First-principles data

r2SCAN+D3(BJ) gives Cd substituting for Ag (5-fold site) in BaAg3Sn (space group I4mm) (1 in 15) a substitution energy of -0.33 eV.